Calculated properties

We ran DD-r²SCAN + one-dimensional multiphonon theory with HSE06 coupling on Ni(Sn) in rutile tin dioxide (net spin moment: 0 μB for charge 0, 1 μB for charge -1, metastable defect configuration for charge -1) (remark: a lower electronic state was found; from an extrapolated curve; depends on where the coupling is taken; such values missed their lab check badly, and real capture can be far faster) and found that its electron capture cross section by direct multiphonon emission at 300 K for the defect in charge state 0 is 3.2e-21 cm².

When Au(Hf) in HZO (HfZrO4) (space group Pc, No. 7) (spin state with total moment 0 μB for defect charge +1 and 1 μB for defect charge 0) is calculated with HSE06 + one-dimensional multiphonon theory (remark: the host also self-traps holes; near or past the s-wave limit, so it only shows fast capture; such values missed their lab check badly, and real capture can be far faster), the direct multiphonon-emission cross section for valence-band hole capture at 300 K, q = 0 is 4.5e-14 cm², the direct multiphonon-emission cross section for valence-band hole capture at 150 K, q = 0 is 7.2e-14 cm², the direct multiphonon-emission cross section for valence-band hole capture at 450 K, q = 0 is 3.2e-14 cm², the Cp (300 K, direct multiphonon capture, defect charge q = 0 before capture) is 3.3e-07 cm³/s and the activation energy of the hole capture cross section near 300 K for charge state 0 is -0.02 eV.

We ran HSE06 + one-dimensional multiphonon theory on a nearest-neighbor V(Ga)–S(O) pair in β-gallium oxide (4 O around the Ga site (mean 1.84 Å) and 3 Ga around the O site (mean 1.91 Å), M = 1 μ_B for charge -2, 0 μ_B for charge -3) (remark: one charge is never the lowest (negative U); the host also self-traps holes; from an extrapolated curve; other routes probably dominate; such values missed their lab check badly, and real capture can be far faster) and found that its direct multiphonon-emission cross section for valence-band hole capture at 300 K, q = -3 is 1.3e-22 cm², its direct multiphonon-emission cross section for valence-band hole capture at 150 K, q = -3 is 1.3e-23 cm², its direct multiphonon-emission cross section for valence-band hole capture at 450 K, q = -3 is 2.1e-21 cm², its Cp (300 K, direct multiphonon capture, defect charge q = -3 before capture) is 7.8e-16 cm³/s and its activation energy of the hole capture cross section near 300 K for charge state -3 is 0.15 eV.

When Ga(Si) in 3C-silicon carbide (space group F-43m, No. 216) (spin state with total moment 1 μB for defect charge 0 and 0 μB for defect charge -1) is calculated with HSE06 + one-dimensional multiphonon theory (remark: other routes probably dominate; such values missed their lab check badly, and real capture can be far faster), the electron capture cross section by direct multiphonon emission at 300 K for the defect in charge state 0 is 3.1e-24 cm², the electron capture cross section by direct multiphonon emission at 450 K for the defect in charge state 0 is 2.8e-23 cm², the direct multiphonon electron capture coefficient at 300 K for the defect in charge state 0 is 6.5e-17 cm³/s and the Eσ for electron capture near 300 K, initial charge state q = 0 is 0.11 eV.

When a nearest-neighbor P(N)–Ca(Ga) pair in gallium nitride (GaN) (net spin moment: 1 μB for charge +2, 0 μB for charge +1, metastable defect configuration for charge +2) is calculated with r²SCAN + one-dimensional multiphonon theory with HSE06 coupling (remark: it has rearranged away from the named sites; one charge is never the lowest (negative U); one charge would lose its carrier to a band; such values missed their lab check badly, and real capture can be far faster), the direct multiphonon-emission cross section for valence-band hole capture at 300 K, q = +1 is 1.6e-24 cm².

We ran HISS + one-dimensional multiphonon theory with HSE06 coupling on a nearest-neighbor V(Al)–Si(Al) pair in aluminum nitride (AlN) (net spin moment: 2 μB for charge +2, 3 μB for charge +1, metastable defect configuration for charge +2) (remark: may be a broken-symmetry spin state; the spin is unsure; the pair isn't bound at some charges; the carrier changes its orbital on the way; such values missed their lab check badly, and real capture can be far faster) and found that its direct multiphonon-emission cross section for valence-band hole capture at 300 K, q = +1 is 3.6e-18 cm².

We ran DD-r²SCAN + one-dimensional multiphonon theory with HSE06 coupling on interstitial B in alpha-quartz SiO2 (space group P3221) (net spin 0 μB at charge +1 and 1 μB at charge 0, in a metastable form at charge 0) (remark: one charge is never the lowest (negative U); from an extrapolated curve; near or past the s-wave limit, so it only shows fast capture; such values missed their lab check badly, and real capture can be far faster) and found that its electron capture cross section by direct multiphonon emission at 300 K for the defect in charge state +1 is 2.8e-13 cm².

When Pt on Zr's site in monoclinic ZrO2 (space group P21/c) (net spin 1 μB at charge +1 and 0 μB at charge 0) is calculated with HISS + one-dimensional multiphonon theory with HSE06 coupling (remark: the carrier changes its orbital on the way; the host also self-traps holes; from an extrapolated curve; near or past the s-wave limit, so it only shows fast capture; such values missed their lab check badly, and real capture can be far faster), the direct multiphonon-emission cross section for valence-band hole capture at 300 K, q = 0 is 2.6e-14 cm².

We ran HISS + one-dimensional multiphonon theory with HSE06 coupling on a nearest-neighbor V(O)–Si(Hf) pair in monoclinic hafnium oxide (space group P2_1/c, No. 14) (O site type: 3 × Hf at mean 2.08 Å, spin polarization 1 μB at q = -1 and 0 μB at q = -2) (remark: such values missed their lab check badly, and real capture can be far faster) and found that its electron capture cross section by direct multiphonon emission at 300 K for the defect in charge state -1 is 1.9e-17 cm².

We ran DD-r²SCAN + one-dimensional multiphonon theory with HSE06 coupling on a nearest-neighbor Si(i)–Ge(Si) pair in silicon (Si) (spin state with total moment 0 μB for defect charge +2 and 1 μB for defect charge +1) (remark: one charge is never the lowest (negative U); the carrier changes its orbital on the way; such values missed their lab check badly, and real capture can be far faster) and found that its direct multiphonon-emission cross section for valence-band hole capture at 300 K, q = +1 is 9.6e-18 cm².

We ran r²SCAN + one-dimensional multiphonon theory with HSE06 coupling on Ag(In) in bixbyite indium oxide (space group Ia-3, No. 206) (In site type: 6 × O at mean 2.18 Å, spin polarization 0 μB at q = +2 and 1 μB at q = +1) (remark: the carrier changes its orbital on the way; the host also self-traps holes; the repulsion is overstated; such values missed their lab check badly, and real capture can be far faster) and found that its direct multiphonon-emission cross section for valence-band hole capture at 300 K, q = +1 is 1.3e-23 cm².

When N(O) in anatase (titanium dioxide) (spin state with total moment 0 μB for defect charge +5 and 1 μB for defect charge +4) is calculated with HISS + one-dimensional multiphonon theory with HSE06 coupling (remark: it has rearranged away from the named sites; one charge is never the lowest (negative U); an unsure charge correction; from an extrapolated curve; other routes probably dominate; such values missed their lab check badly, and real capture can be far faster), the electron capture cross section by direct multiphonon emission at 300 K for the defect in charge state +5 is 1.1e-14 cm².

When V(Zr) in zirconium silicate (ZrSiO4) (space group I4_1/amd, No. 141) (spin state with total moment 1 μB for defect charge -3 and 0 μB for defect charge -4) is calculated with DD-r²SCAN + one-dimensional multiphonon theory with HSE06 coupling (remark: one charge is never the lowest (negative U); the carrier changes its orbital on the way; from an extrapolated curve; near or past the s-wave limit, so it only shows fast capture; such values missed their lab check badly, and real capture can be far faster), the direct multiphonon-emission cross section for valence-band hole capture at 300 K, q = -4 is 2e-14 cm².

We ran HISS + one-dimensional multiphonon theory with HSE06 coupling on a nearest-neighbor Sn(Ga)–Li(Zn) pair in IGZO (InGaZnO4) (space group P2/m, No. 10) (ordered-cation model, N↑ − N↓ equivalent to 1 μB at q = +1 and 0 μB at q = 0) (remark: from an extrapolated curve; such values missed their lab check badly, and real capture can be far faster) and found that its direct multiphonon-emission cross section for valence-band hole capture at 300 K, q = 0 is 1.6e-15 cm².

When P on Ge's site next to a vacancy of Si in zinc-blende SiGe (space group F-43m) (an ordered alloy, net spin 1 μB at charge 0 and 2 μB at charge -1) is calculated with DD-r²SCAN + one-dimensional multiphonon theory with HSE06 coupling (remark: the spin is unsure; from an extrapolated curve; other routes probably dominate; such values missed their lab check badly, and real capture can be far faster), the electron capture cross section by direct multiphonon emission at 300 K for the defect in charge state 0 is 3.6e-24 cm².

We ran HSE06 + one-dimensional multiphonon theory on Bi on Ga's site in zinc-blende GaAs (space group F-43m) (net spin 0 μB at charge +2 and 1 μB at charge +1) (remark: other routes probably dominate; depends on where the coupling is taken; such values missed their lab check badly, and real capture can be far faster) and found that its direct multiphonon-emission cross section for valence-band hole capture at 300 K, q = +1 is 1.9e-19 cm², its direct multiphonon-emission cross section for valence-band hole capture at 150 K, q = +1 is 3.2e-20 cm², its direct multiphonon-emission cross section for valence-band hole capture at 450 K, q = +1 is 4.7e-19 cm², its Cp (300 K, direct multiphonon capture, defect charge q = +1 before capture) is 3e-12 cm³/s and its activation energy of the hole capture cross section near 300 K for charge state +1 is 0.06 eV.

We ran HISS + one-dimensional multiphonon theory with HSE06 coupling on Au(Ti) in tetragonal strontium titanate (space group I4/mcm, No. 140) (spin state with total moment 0 μB for defect charge +1 and 1 μB for defect charge 0) (remark: one charge is never the lowest (negative U); the carrier changes its orbital on the way; depends on the cell's size; may include a distortion of the host itself; from an extrapolated curve; other routes probably dominate; such values missed their lab check badly, and real capture can be far faster) and found that its electron capture cross section by direct multiphonon emission at 300 K for the defect in charge state +1 is 1.6e-16 cm².

When Sn(Hf) in hafnium silicate (HfSiO4) (space group I4_1/amd, No. 141) (spin state with total moment 1 μB for defect charge -1 and 0 μB for defect charge -2) is calculated with HISS + one-dimensional multiphonon theory with HSE06 coupling (remark: one charge is never the lowest (negative U); the repulsion is overstated; such values missed their lab check badly, and real capture can be far faster), the electron capture cross section by direct multiphonon emission at 300 K for the defect in charge state -1 is 1.7e-21 cm².

We ran r²SCAN + one-dimensional multiphonon theory with HSE06 coupling on Fe on Si's site in Si2N2O (space group Cmc21) (net spin 5 μB at charge -1 and 4 μB at charge -2) (remark: such values missed their lab check badly, and real capture can be far faster) and found that its electron capture cross section by direct multiphonon emission at 300 K for the defect in charge state -1 is 1.1e-24 cm².

We ran DD-r²SCAN + one-dimensional multiphonon theory with HSE06 coupling on a nearest-neighbor H(i)–Ga(Al) pair in α-alumina (space group R-3c, No. 167) (net spin moment: 1 μB for charge -2, 0 μB for charge -3, metastable defect configuration for charge -3) (remark: the pair isn't bound at some charges; depends on where the coupling is taken; such values missed their lab check badly, and real capture can be far faster) and found that its electron capture cross section by direct multiphonon emission at 300 K for the defect in charge state -2 is 1.3e-18 cm².

When Pt on Mg's site in MgO (space group Fm-3m) (net spin 1 μB at charge -1 and 0 μB at charge -2) is calculated with HSE06 + one-dimensional multiphonon theory (remark: the carrier changes its orbital on the way; one vibration describes it poorly; such values missed their lab check badly, and real capture can be far faster), the electron capture cross section by direct multiphonon emission at 300 K for the defect in charge state -1 is 4.7e-24 cm², the electron capture cross section by direct multiphonon emission at 450 K for the defect in charge state -1 is 3.9e-22 cm², the direct multiphonon electron capture coefficient at 300 K for the defect in charge state -1 is 9.2e-17 cm³/s and the Eσ for electron capture near 300 K, initial charge state q = -1 is 0.33 eV.

We ran HSE06 + one-dimensional multiphonon theory on Ni(Y) in bixbyite yttrium oxide (Y site surrounded by 6 O atoms averaging 2.28 Å away, m_tot(q = -1) = 2 μB, m_tot(q = -2) = 1 μB, q = -1 not in its ground-state configuration) (remark: one vibration describes it poorly; such values missed their lab check badly, and real capture can be far faster) and found that its electron capture cross section by direct multiphonon emission at 300 K for the defect in charge state -1 is 1.3e-17 cm², its electron capture cross section by direct multiphonon emission at 150 K for the defect in charge state -1 is 2.5e-18 cm², its electron capture cross section by direct multiphonon emission at 450 K for the defect in charge state -1 is 2.7e-17 cm², its direct multiphonon electron capture coefficient at 300 K for the defect in charge state -1 is 2.2e-10 cm³/s and its Eσ for electron capture near 300 K, initial charge state q = -1 is 0.05 eV.

When a nearest-neighbor Si(N)–Mg(Si) pair in beta-silicon nitride (N site type: 3 × Si at mean 1.74 Å, spin polarization 0 μB at q = +3 and 1 μB at q = +2) is calculated with r²SCAN + one-dimensional multiphonon theory with HSE06 coupling (remark: it has rearranged away from the named sites; one vibration describes it poorly; the repulsion is overstated; such values missed their lab check badly, and real capture can be far faster), the direct multiphonon-emission cross section for valence-band hole capture at 300 K, q = +2 is 1.9e-24 cm².

We ran r²SCAN + one-dimensional multiphonon theory with HSE06 coupling on P(In) in indium phosphide (InP) (spin state with total moment 0 μB for defect charge +2 and 1 μB for defect charge +1) (remark: from an extrapolated curve; near or past the s-wave limit, so it only shows fast capture; depends on where the coupling is taken; such values missed their lab check badly, and real capture can be far faster) and found that its electron capture cross section by direct multiphonon emission at 300 K for the defect in charge state +2 is 1.9e-12 cm².